Calculated properties

When a free-standing (010) film of 6 cation layers cut from polar orthorhombic (Pca21) Hf0.5Zr0.5O2 (polar axis c, Hf and Zr in alternate planes, with 2 NH3 taken up on each face per 27 Å² cell) is calculated with r2SCAN+rVV10 (remark: the same calculation in HSE06 missed its lab check; sensitive to the arrangement of H; the k-mesh can miss a band edge), the IP (bulk VBM, average of both sides) is 4.52 eV.
When a freestanding ZrO2 membrane with (100) faces and 6 cation layers, derived from the monoclinic P21/c polymorph (O → NH substitution, 1 per 28 Å² on each side) is calculated with one-shot HSE06 on r2SCAN+rVV10 orbitals and geometries (remark: this method missed its lab check; sensitive to the arrangement of H; the k-mesh can miss a band edge), the IP (bulk VBM, average of both sides) is 7.07 eV.
When a substrate-free alpha-Al2O3 film (R-3c corundum) with (11-20) orientation and 3 layers of cations (clean slab, indexed to a 4.8 × 4.8 × 13.0 Å bulk cell) is calculated with one-shot HSE06 on r2SCAN+rVV10 orbitals and geometries (remark: not checked against measurements; it may have no barrier to the lower form; only metastable; the k-mesh can miss a band edge), the ionisation energy (mean of both faces) is 8.08 eV, the mean of the top- and bottom-surface EAs is 3.14 eV and the calculated E_gap (counting any surface states) is 4.94 eV.
We ran r2SCAN+rVV10 on an antipolar o-HfO2 (100) film (Pbca, freestanding, 8 cation layers thick) (clean slab, indexed to a 10.0 × 5.2 × 5.0 Å bulk cell) (remark: the same calculation in HSE06 missed its lab check; the k-mesh can miss a band edge) and found that its IP (bulk VBM, average of both sides) is 7.97 eV.
We ran r2SCAN+rVV10 on a (100) slab in vacuum with 7 cation layers cleaved from bulk rock-salt MgO (space group Fm-3m) (3-by-3 cell, both faces clean) (remark: not checked against measurements; the k-mesh can miss a band edge) and found that its ionisation energy (mean of both faces) is 5.47 eV, its mean of the top- and bottom-surface EAs is 1.21 eV and its calculated E_gap (counting any surface states) is 4.25 eV.